First-principles data

When Ni3AgSn2Sb [Cm] (8 GPa) is calculated with DFT (PBEsol), the calculated band gap is 0.0 eV.